In-Ga-Zn oxide (amorphous, 3:1:2 metal atomic ratio), O atom (neighbours Zn at 1.89 Å (which has 5 O), Ga at 2.01 Å (5 O), In at 2.13 Å (5 O), Ga at 2.13 Å (5 O); 3.83 Å from the defect) at an O vacancy holding two H (charge 0; as two H on metals; the missing O was bonded to 2 In and 1 Ga; nearest metals In at 1.8 Å, Ga at 2.1 Å, In at 2.4 Å, Ga at 3.1 Å and Zn at 3.4 Å)
functional: r2SCAN ΔSCF
remark: not checked against measurements; a learned potential made the glass; includes a lasting rearrangement of the glass
ΔE_B(O 1s) with respect to the pristine-film O average: 0.18 eV

glassy InGaZnO4, O atom (neighbours Ga at 1.83 Å (which has 4 O), Ga at 1.87 Å (4 O), In at 2.17 Å (6 O)), quenched sample no. 7, free of defects
functional: HSE06 ΔSCF on r2SCAN geometries
remark: not checked against measurements; a learned potential made the glass
ΔE_B(O 1s) with respect to the pristine-film O average: 0.05 eV

In-Ga-Zn oxide (amorphous, 5:1:6 metal atomic ratio), O atom (neighbours In at 2.02 Å (which has 5 O), In at 2.19 Å (6 O), In at 2.20 Å (7 O); 2.93 Å from the defect) at an O vacancy (charge +2; the missing O was bonded to 1 In and 3 Zn; nearest metals Zn at 1.8 Å, Zn at 2.4 Å, Zn at 2.5 Å, Zn at 2.9 Å and In at 3.2 Å)
functional: LAK ΔSCF on r2SCAN geometries
remark: not checked against measurements; a learned potential made the glass; without the cell's charged background, about 0.2 eV higher per unit of positive charge
ΔE_B(O 1s) with respect to the pristine-film O average: -0.91 eV

amorphous indium gallium oxide with an atomic In:Ga ratio of 3:1, O atom (neighbours Ga at 1.83 Å (which has 4 O), In at 2.09 Å (5 O), In at 2.15 Å (5 O); 3.02 Å from the defect) at an O vacancy (charge 0; the missing O was bonded to 3 In and 1 Ga; nearest metals Ga at 1.5 Å, In at 1.8 Å, In at 2.4 Å, In at 3.3 Å and Ga at 3.3 Å)
functional: r2SCAN ΔSCF
remark: not checked against measurements; a learned potential made the glass
ΔE_B(O 1s) with respect to the pristine-film O average: -0.23 eV

uncovered (111) face of CoSi2 with a terminal silicon–cobalt–silicon trilayer, O atom (bonded to C, and to Si of the surface) of intact adsorbed acetone, θ = 0.91 nm⁻²
functional: PBEsol ΔSCF on r2SCAN+rVV10 geometries
remark: not checked against measurements; a bond of the surface opens
core-level O 1s binding-energy shift (relative to O bonded to C in gaseous acetone, after adding the adsorbate-free surface's work function): -1.87 eV

pristine β-Si3N4(0001), O atom (in C5H7O2; bonded to C, and to Si of the surface; accepting an H bond from N; one of 2 alike) of reacted acetylacetone (enol) (split into C5H7O2 (on N and Si) and H (on N)), θ = 0.67 nm⁻²
functional: HSE06 ΔSCF on r2SCAN+rVV10 geometries
remark: not checked against measurements; the surface is metastable, as it has a lower form; other products may be lower
shift in oxygen 1s binding energy from that of oxygen bonded to carbon in acetylacetone vapor: 0.00 eV

In-Ga-Zn oxide (amorphous, 1:1:4 metal atomic ratio), O atom (of a hydroxyl; neighbours Zn at 1.99 Å (which has 4 O), Zn at 2.03 Å (5 O); H at 0.969 Å; 0.97 Å from the defect) at interstitial H (charge -1; as a hydroxyl; nearest metals Zn at 2.4 Å, Zn at 2.4 Å, Ga at 3.1 Å, In at 3.4 Å and Ga at 3.4 Å)
functional: r2SCAN ΔSCF
remark: a learned potential made the glass; metals trap two of the electrons, and in HSE06 such forms are almost never as stable as charge +1; without the cell's charged background, about 0.2 eV higher per unit of positive charge
ΔE_B(O 1s) with respect to the pristine-film O average: 0.59 eV

p(2×1)-O/Mo(110) (0.5 ML, threefold hollow), O atom (in C5H7O2; bonded to C, and to 3 Mo of the surface; one of 2 alike) of reacted acetylacetone (enol) (split into C5H7O2 (on Mo) and H (on Mo)), θ = 0.89 nm⁻²
functional: r2SCAN ΔSCF on r2SCAN+rVV10 geometries
remark: not checked against measurements; other products may be lower
core-level O 1s binding-energy shift (relative to O bonded to C in gaseous Hacac, after adding the adsorbate-free surface's work function): 0.21 eV
initial-state part of the O 1s shift (relative to O bonded to C in gaseous Hacac, after adding the adsorbate-free surface's work function): 3.23 eV
final-state (screening) part of the O 1s shift (relative to O bonded to C in gaseous Hacac, after adding the adsorbate-free surface's work function): -3.02 eV